Simulation summary

According to HISS, BiLaCa2O6 (space group R-3) has a calculated E_gap of 4.97 eV.

According to HSE06, CdZnGeSe4 (space group I-4) (+1.2% uniaxial strain along [100]) has a calculated E_gap of 1.82 eV.

According to HSE06, ordered BeZn0.5Cd0.5S2 (space group Pm) has a calculated E_gap of 3.52 eV.

According to HISS, NiCo3Mn (space group Cm) (remark: doubtful: the cell isn't fully relaxed) has a calculated E_gap of 0.00 eV.